Computed values

Calculations on the etch step F2(g) → F (on a further H) + F (on a further Si), with the surface's Si-H parted, which frees HF (the first reaction of F2 near the Si-Si back bond of (*Si)SiF3) on Si(111), with one H on each top Si atom (1.15 nm² cell) with rev-vdW-DF2//r2SCAN+rVV10 (remark: not checked against measurements) yield a reaction energy from the separated reactants to the product of -6.63 eV. With r2SCAN+rVV10, we obtain for the reaction TiCl4 → TiCl3* + Cl* at a full inhibitor layer of acetic acid (bound by AcOH → C2H3O2* + ½ H2; 7.6 per nm²), less one molecule per cell, on bare Ru(0001) (1.57 nm² cell) (remark: not checked against measurements; includes a rearrangement of the surface) an E(adsorbed products) − E(separated reactants) of -0.75 eV. With optB88-vdW//rev-vdW-DF2, we obtain for C–C bond cleavage in C2* to give 2 C* on Mo(321) (remark: not checked against measurements) a Δ_rE for separately adsorbed species of 0.32 eV. Calculations on the reaction Hf(NEtMe)4 → Hf(NEtMe)3* + NEtMe* (dissociative adsorption) on bare HfO2(-111) slab of the monoclinic polymorph (surface supercell of 1.31 nm²) with r2SCAN+rVV10 (remark: not checked against measurements) yield a reaction energy relative to the separated reactants of -3.49 eV and a reaction energy ΔE, separated reactants → product, at the most favorable site found of -4.24 eV. With ωB97M-V//r2SCAN+rVV10, we obtain for the reaction O-H* + O-Co(C5H5)* → (O)2Co* + CpH (later ligand exchange; following O-H* + CoCp2 → O-Co(C5H5)* + CpH; the grafted Co is bonded to one O and one OH of the surface) on amorphous SiO2 with 4.1 OH/nm² (surface supercell of 1.45 nm²) (remark: not checked against measurements; one patch of a glass that a learned potential made) an E_rxn to fully separated products of 1.49 eV, a reaction energy to the adsorbed products, before desorption of 0.37 eV and an energy of desorption of the gaseous product of 1.12 eV. With rev-vdW-DF2, we obtain for the reaction RhCl(PF3)2* + H* → Rh(PF3)2* + HCl* on Rh(111) (remark: this method puts whole depositions too far uphill) a Δ_rE for separately adsorbed species of 1.46 eV. Calculations on the reaction N-H* + SiMe3(NHSiMe3) → N-SiMe3* + SiMe3(NH2) (SiMe3(NHSiMe3) = hexamethyldisilazane) on a-Si3N4 with 4.3 NH2/nm² and 4.3 NH/nm² (supercell area of 1.16 nm²) with ωB97M-V//r2SCAN+rVV10 (remark: not checked against measurements; its edge-sharing tetrahedra may be unusually reactive; one patch of a glass that a learned potential made; the slab has a lower form) yield an E(adsorbed products) − E(separated reactants) of -1.09 eV, a ΔE_r for non-interacting reactants going to non-interacting products of -0.25 eV and an energy required to desorb the gaseous product of 0.84 eV. Calculations on the reaction Ti(CH3)2Cp2* → Ti(cyclo[CCHCHCHCH])(CH3)2(Cp)* + H* on Al-terminated Al3Ti(110) with optB88-vdW//rev-vdW-DF2 (remark: this method puts whole depositions too far uphill) yield a Δ_rE for separately adsorbed species of 0.03 eV. Calculations on the reaction RuCp2 → C10H9Ru* + H* (by C-H scission; RuCp2 = bis(cyclopentadienyl)ruthenium) on bare Cu(111) surface (supercell area of 0.88 nm²) with r2SCAN+rVV10 (remark: not checked against measurements) yield a reaction energy with the products still adsorbed and the surface annealed, referenced to the separated reactants of -0.73 eV. Calculations on the reaction CHC* → CH* + C* on N-terminated ε-TaN(10-11) with optB88-vdW//rev-vdW-DF2 (remark: not checked against measurements) yield a Δ_rE for separately adsorbed species of 0.01 eV. With HSE06-D3(BJ)//r2SCAN+rVV10, we obtain for the reaction H* + H* → H2(g) (recombinative desorption) at the two atoms of one dimer (Si-H and Si-H) on H-covered Si(001)-2×1, with one Sb atom in the nearest like top site that isn't bonded to the site (no H on Sb, 2.36 nm² cell) (remark: not checked against measurements) an E_rxn to fully separated products of 2.20 eV, a reaction energy to the adsorbed products, before desorption of 2.11 eV and an energy of desorption of the gaseous product of 0.09 eV. With rev-vdW-DF2, we obtain for the reaction O2* → 2 O* on Si-terminated Mo5Si3(110) (remark: not checked against measurements) a Δ_rE for separately adsorbed species of -4.43 eV. Calculations on the C2H5* fragmentation step giving CH3* + CH2* on a NiAl(110) slab with an Al/Ni mixed termination with optB88-vdW//rev-vdW-DF2 (remark: not checked against measurements) yield a Δ_rE for separately adsorbed species of 0.91 eV. With rev-vdW-DF2//r2SCAN+rVV10, we obtain for the etch step *NbBr3 + *Br → NbBr4(g) (the Nb is an adatom, and takes Br from the terrace) on Nb(110) bearing 0.8 terrace Br per nm² (cell area 1.23 nm²) (remark: not checked against measurements; the open-shell product is less sure) a ΔE to the separated products of 6.28 eV, a ΔE_des of the gaseous product of 6.00 eV and a desorption energy of the gaseous product from its lowest adsorbed form found of 6.07 eV. With RPBE//rev-vdW-DF2, we obtain for the reaction Ni(CH2CHCH)(Cp)* → Ni(Cp)* + CH2CHCH* on Ni(111) (remark: this method puts whole depositions too far uphill) a Δ_rE for separately adsorbed species of -0.09 eV. With RPBE//rev-vdW-DF2, we obtain for the decomposition of adsorbed Mo(NH2)F to adsorbed MoF and NH2 over the Mo/N-terminated (001) surface of β-Mo2N (remark: this method puts whole depositions too far uphill) a Δ_rE for separately adsorbed species of 0.42 eV.